First-principles data

[r²SCAN] CuAu-ordered GaAlAs2 (P-4m2), interstitial Mn, an ordered alloy: distance from the Mn atom to its nearest neighbour, As (charge +2) = 2.50 Å, distance from the Mn atom to its nearest neighbour, As (charge +1) = 2.43 Å, distance from the Mn atom to its nearest neighbour, As (charge 0) = 2.36 Å